monolayer phosphorene on Tl(0001) | r2SCAN+rVV10 | energy per unit area to separate the interface into unrelaxed slabs: 0.539 J/m^2 | interlayer distance: 3.11 angstrom | WF of the contact: 3.63 eV | change in vacuum level upon adsorption of the 2D material: 0.714 eV
film of Zr(0001) on ZrIr3(111) | r2SCAN+rVV10 | separation work: 5.35 J/m^2 | closest atomic contact across the interface: 2.67 angstrom | interfacial contact potential: -0.400 eV
film of HfN(100) on Cu2ZnGeS4(001) | r2SCAN+rVV10 | closest atomic contact across the interface: 1.99 angstrom | interface dipole (ID): -2.59 eV
tetragonal dimolybdenum nitride, (001) facet | r2SCAN meta-GGA | workfunction: 3.67 eV; vs observed: Mo2N (phase not stated): work function = 5.33 eV
InGaAs (In fraction 0.5625)/InGaAs (In fraction 0.6875) interface, strained to InP (001) | HSE06 + SOC | conduction band offset Ec(In0.6875Ga0.3125As) − Ec(In0.5625Ga0.4375As): -0.0810 eV | valence band offset Ev(In0.5625Ga0.4375As) − Ev(In0.6875Ga0.3125As): -0.0424 eV | theoretical Eg(In0.5625Ga0.4375As): 0.601 eV | theoretical Eg(In0.6875Ga0.3125As): 0.477 eV
film of CoTi on amorphous HfO2 | r2SCAN with HSE06 band edges (remark: a learned potential made the glass; doubtful) | Schottky barrier height for holes: 4.19 eV
film of Cu(100) on SrS2(112) | r2SCAN+rVV10 (remark: this method failed a lab check: work of separation) | separation work: 1.37 J/m^2
Zn3Mo2O9(001) with a RbYS2(0001) overlayer | r2SCAN+rVV10 with HSE06 band edges | valence band offset Ev(RbYS2) − Ev(Zn3Mo2O9): 3.59 eV | conduction band offset Ec(RbYS2) − Ec(Zn3Mo2O9): 2.41 eV